DFT results

Mg on Al's site next to Ti on Al's site in wurtzite AlN [P63mc] (charge -1, spin 1/2, about Cs symmetry, nucleus: Al with 4 N at 1.85 to 1.89 Å, 3.03 Å from the atom with the most spin, mean of 2 alike) was studied in r2SCAN on HSE06 geometries (remark: the isotropic part lacks core polarization), where its isotropic ²⁷Al hyperfine coupling a equals 16.4 MHz and its axial ²⁷Al hyperfine coupling b (A∥ = a + 2b) equals 0.71 MHz.